amorphous InGaZnO4 (cooled at 3 K/ps), O atom (bonded to 3 In and 1 Zn; 3.52 Å from the defect) at interstitial H (charge -1; as a hydroxyl; nearest metals In at 2.3 Å, Ga at 2.5 Å, In at 2.5 Å, Ga at 2.8 Å and Zn at 3.0 Å); HSE06 on r²SCAN geometries (remark: such values missed their lab check; a learned potential made the glass; metals trap two of the electrons, and in HSE06 such forms are almost never as stable as charge +1); quadrupole coupling C_Q of ¹⁷O -2.60 MHz
diamond cubic Si [Fd-3m], Au on Si's site next to interstitial O, charge -1, Cs symmetry; HSE06 at r²SCAN's lattice; mean distance from O to 2 Si neighbours (for the defect's O, 64-site cell, one k-point) 1.619 Å